DFT results

Q: What does r2SCAN give for Mg2MoPd9 in P4/mmm, tetragonal?
A: The dNN(Mo–Pd) is 2.72 Å, the Pd–Pd nearest-neighbor distance is 2.72 Å and the dNN(Mg–Pd) is 2.75 Å.

Task: estimate the r2SCAN result for Au2Ba6InPt in R3, rhombohedral.
Answer: In-site Vzz 6.55 ×10²¹ V/m², In quadrupolar asymmetry parameter ηQ 0.00, In quadrupolar coupling magnitude 122 MHz and highest nuclear quadrupole resonance frequency of indium 20.4 MHz

Task: estimate the r2SCAN+rVV10 result for Ca3P in P21/m, monoclinic.
Answer: elastic shear modulus 16.6 GPa, tensile modulus 41.3 GPa, Poisson ratio 0.24, density 1.92 g/cc, bulk modulus −V(∂P/∂V) 26.1 GPa and elastic anisotropy (universal index) 1.0

Task: estimate the r2SCAN result for Ca2Ge4NiZn3 in P-4m2, tetragonal.
Answer: imaginary part of the interband dielectric function at 3 eV 13 and imaginary part of the interband dielectric function at 5 eV 8.7

Task: estimate the r2SCAN result for Ba3InRu2O9 in P-3m1.
Answer: DOS at the Fermi level 0.20 per eV per atom

Task: estimate the r2SCAN result for Ta2NbSe4 in C2/m.
Answer: Ta-site Vzz 0.58 ×10²¹ V/m², Ta quadrupolar asymmetry parameter ηQ 0.67, Ta quadrupolar coupling magnitude 44.4 MHz, highest nuclear quadrupole resonance frequency of tantalum 9.07 MHz, Nb-site Vzz -1.61 ×10²¹ V/m² and Nb quadrupolar asymmetry parameter ηQ 0.79

Task: estimate the r2SCAN result for Ga2MgRh4Sc in P4/mmm, tetragonal.
Answer: lightness in the CIE L*a*b* color space 77, CIELAB red-green coordinate a* -3, CIELAB b* 10 and chroma in the CIE L*a*b* colour space 10

Q: What does r2SCAN+rVV10 give for P2S6V in P1, triclinic?
A: The net magnetic moment μ is 0.11 Bohr magnetons per atom.

Task: estimate the r2SCAN+rVV10 result for CsLiPbSe2 in C2/m, monoclinic.
Answer: electron effective mass m* 0.48 m_e

Q: What does r2SCAN give for AgCrS4U in Imma, orthorhombic?
A: The dNN(Cr–S) is 2.46 Å, the dNN(Ag–S) is 2.55 Å and the dNN(U–S) is 2.68 Å.

Task: estimate the r2SCAN result for Cr4GaMnS8 in F-43m, cubic.
Answer: ε′(633 nm) 9.4 and Im(ε) at 633 nm 3.0

Q: What does r2SCAN give for IrSn2Sr2 in C2/m, monoclinic (remark: metallic, and in good metals electrons carry most of the heat)?
A: The K/G is 2.16, the longitudinal elastic wave velocity (vl) is 3.44 km s⁻¹, the shear sound velocity is 1.84 km s⁻¹, the average elastic wave velocity vm is 2.05 km s⁻¹, the θD is 200 K and the κph,min is 0.42 W/mK.